| formula | symmetry | system | functional | result |
|---|---|---|---|---|
| As4BrCa2Pr3 | R-3m | temperature: 300, mass of: Ca, mass: 173.0 | Boltzmann equation in r2SCAN+rVV10, with Ca's mass set to 173 | mean width of the phonons, as a share of their frequency, at 300 K by the Boltzmann equation in r2SCAN, with one element's mass changed 1.07 %; share of the lattice thermal conductivity that is tunnelling between modes at 300 K by the Boltzmann equation in r2SCAN, with one element's mass changed 3.17 %; share of the heat-carrying phonons' scattering that is by four-phonon collisions at 300 K by the Boltzmann equation in r2SCAN, with one element's mass changed 20.6 %; free path beyond which half of the heat is carried at 300 K by the Boltzmann equation in r2SCAN, with one element's mass changed 17.8 nm |
| Cs2HgSiTe4 | Fddd | temperature: 300, mass of: Si, mass: 72.6 | Boltzmann equation in r2SCAN+rVV10, with Si's mass set to 72.6 | mean width of the phonons, as a share of their frequency, at 300 K by the Boltzmann equation in r2SCAN, with one element's mass changed 10.4 % |